Crystal & Symmetry & Case & Method & Result & experiment \\
\hline
LiBeP & P-6m2 & - & PBEsol & lowest optical phonon frequency at Γ (imaginary shown as negative) 216.9 cm-1 & - \\
ZnTiZr$_4$ & P4/mmm & - & r²SCAN & lowest optical phonon frequency at Γ (imaginary shown as negative) 71.26 cm-1 & - \\
PtLaSb & P6$_3$/mmc & - & PBEsol & lowest optical phonon frequency at Γ (imaginary shown as negative) -55.35 cm-1 & - \\
AlIn$_3$P$_4$ & I-42m & -1.6% (100) biaxial strain & PBEsol & lowest optical phonon frequency at Γ (imaginary shown as negative) 69.77 cm-1 & - \\
Zn$_3$CdSe$_4$ & P-4m2 & +0.75% (110) biaxial strain & r²SCAN & lowest optical phonon frequency at Γ (imaginary shown as negative) 44.88 cm-1 & - \\
GeSe$_2$ (germanium diselenide) & R-3m & - & rVV10 & lowest optical phonon frequency at Γ (imaginary shown as negative) 92.89 cm-1 & - \\
CaZrO$_3$ (calcium zirconate) & R-3c & - & PBEsol & lowest optical phonon frequency at Γ (imaginary shown as negative) -141.0 cm-1; average ε$_∞$ 4.648; directionally averaged long-wavelength refractive index 2.156; extraordinary minus ordinary refractive index -0.041 & CaZrO3 (orthorhombic perovskite, Pnma): refractive index 2.06 (at 589 nm, greatest principal value) \\
Sn$_2$ZrC$_3$ & Imm2 & - & PBE0-1/3 & lowest optical phonon frequency at Γ (imaginary shown as negative) 130.1 cm-1 & - \\
Al$_3$Ga$_5$Sb$_4$As$_4$ & Amm2 & uniaxial strain ε = -1.5% along [100] & PET-OMat-S (machine-learned potential) & lowest optical phonon frequency at Γ (imaginary shown as negative) 49.75 cm-1 & - \\
NiMgP & P-6m2 & - & SevenNet-0 (machine-learned potential) & lowest optical phonon frequency at Γ (imaginary shown as negative) 169.3 cm-1 & - \\
PbSnCd$_2$Ge$_2$P$_2$As$_2$ & P1 & +1.6% (100) biaxial strain & PBEsol & lowest optical phonon frequency at Γ (imaginary shown as negative) 31.36 cm-1 & - \\
SrSb & Immm & - & PBEsol & lowest optical phonon frequency at Γ (imaginary shown as negative) 58.04 cm-1 & - \\
NaHBrI & Pm & - & r²SCAN & lowest optical phonon frequency at Γ (imaginary shown as negative) 31.62 cm-1; average ε$_∞$ 2.900; directionally averaged long-wavelength refractive index 1.703 & - \\
baddeleyite-type titanium dioxide & - & - & r²SCAN & lowest optical phonon frequency at Γ (imaginary shown as negative) 132.5 cm-1 & - \\
Sn$_4$SSe$_2$Te & P4mm & - & PET-MAD-S 1.6 (machine-learned potential) & lowest optical phonon frequency at Γ (imaginary shown as negative) -105.8 cm-1 & - \\
Cu$_2$AuHf$_3$ & P4/mmm & - & PBEsol & lowest optical phonon frequency at Γ (imaginary shown as negative) 52.96 cm-1 & - \\
SrZn3Si & I4mm & - & PET-MAD-S 1.6 (machine-learned potential) & lowest optical phonon frequency at Γ (imaginary shown as negative) 96.51 cm-1 & - \\
ZnMgSe$_2$ & P-4m2 & +1.5% [100]/[001] shear strain & PBEsol & lowest optical phonon frequency at Γ (imaginary shown as negative) 69.31 cm-1; mean phonon thermal conductivity κ$_{ph}$ at a temperature of 300 K 12.34 W m-1 K-1; κ$_{ph}$(300 K) perpendicular to the c axis 13.12 W m-1 K-1; c-axis phonon thermal conductivity κ$_{ph}$ at T = 300 K 10.78 W m-1 K-1; Tr(κ$_L$)/3 at 300 K with zero isotopic mass variance 12.93 W m-1 K-1 & - \\
Mo$_4$CrNb$_3$ & P4/mmm & - & PET-OMat-S (machine-learned potential) & lowest optical phonon frequency at Γ (imaginary shown as negative) 59.89 cm-1 & - \\
AlBNP & P3m1 & - & PBEsol & lowest optical phonon frequency at Γ (imaginary shown as negative) 178.1 cm-1; mean phonon thermal conductivity κ$_{ph}$ at a temperature of 300 K 195.8 W m-1 K-1; κ$_{ph}$(300 K) perpendicular to the c axis 231.9 W m-1 K-1; c-axis phonon thermal conductivity κ$_{ph}$ at T = 300 K 123.5 W m-1 K-1; Tr(κ$_L$)/3 at 300 K with zero isotopic mass variance 200.1 W m-1 K-1 & - \\
Co$_2$ScYMg & I-4m2 & - & SevenNet-0 (machine-learned potential) & lowest optical phonon frequency at Γ (imaginary shown as negative) 102.0 cm-1 & - \\
In$_3$AlO$_6$ & R3 & - & SevenNet-0 (machine-learned potential) & lowest optical phonon frequency at Γ (imaginary shown as negative) 123.4 cm-1 & - \\
CuSrGe$_3$ & I4mm & - & rev-vdW-DF2 & lowest optical phonon frequency at Γ (imaginary shown as negative) 81.08 cm-1 & - \\
Cu3N & Pm-3m & +0.75% biaxial strain in the (001) plane & PBEsol+U & lowest optical phonon frequency at Γ (imaginary shown as negative) 94.87 cm-1 & - \\
SnTe$_3$ & P4/mmm & - & HSE06 & lowest optical phonon frequency at Γ (imaginary shown as negative) 25.07 cm-1 & - \\
AuTa & P4/nmm & uniaxially strained by +2.4% along [100], zero transverse strain & PET-OMAD-S (machine-learned potential) & lowest optical phonon frequency at Γ (imaginary shown as negative) 45.06 cm-1 & - \\
Pb$_4$SeTe$_3$ & Cmmm & - & PBEsol & lowest optical phonon frequency at Γ (imaginary shown as negative) 15.41 cm-1; mean phonon thermal conductivity κ$_{ph}$ at a temperature of 300 K 1.334 W m-1 K-1; Tr(κ$_L$)/3 at 300 K with zero isotopic mass variance 1.337 W m-1 K-1 & PbTe0.75Se0.25 (alloy, Fm-3m): thermal conductivity 1.25 W/(m K) (300 K, lattice part) \\
In$_3$Pd$_2$ & P-3m1 & uniaxial strain ε = +2.4% along [0001] & PBEsol & lowest optical phonon frequency at Γ (imaginary shown as negative) 91.83 cm-1 & - \\
ZnBa$_4$ & I4/m & - & PET-OMat-S (machine-learned potential) & lowest optical phonon frequency at Γ (imaginary shown as negative) 39.28 cm-1 & - \\
GaAgPd$_2$ & P4/mmm & - & PET-OMat-S (machine-learned potential) & lowest optical phonon frequency at Γ (imaginary shown as negative) 91.54 cm-1 & - \\
ScAcTeO$_6$ & P312 & - & PBEsol+D3(BJ) & lowest optical phonon frequency at Γ (imaginary shown as negative) 82.45 cm-1; average ε$_∞$ 3.964; directionally averaged long-wavelength refractive index 1.991; extraordinary minus ordinary refractive index -0.114 & - \\
HgSrSi & P6$_3$/mmc & uniaxial strain ε = +0.8% along [0001] & PET-MAD-S 1.6 (machine-learned potential) & lowest optical phonon frequency at Γ (imaginary shown as negative) 45.16 cm-1 & - \\